GeC [P-6m2, No. 187], 2D sheet, 3-layer by rSCAN => electron affinity 3.4 eV
Cd5S2Se2Te (100) surface [Imm2, No. 44], 4.3 Å thick layer by rev-vdW-DF2 => electron affinity 3.8 eV
ordered GeS0.5Se0.5 [P21/m, No. 11], 2D sheet, 4-layer by r2SCAN => electron affinity 3.6 eV
wurtzite BN (11-20) surface, 10.2 Å thick layer by HSE06@PBE => electron affinity 2.1 eV [experiment: BN (cubic, F-43m): electron affinity = -0.3 eV]